According to MEAM (force field), Co7Pt (Fm-3m) has an energy of mixing from Co and Pt in the Fm-3m structure of -13.21 meV/atom, a Poisson's ratio (Hill average) of 0.323, a longitudinal speed of sound in a polycrystal of 5.617 km/s, a transverse speed of sound in a polycrystal of 2.874 km/s and an elastic Debye temperature of 417.7 K.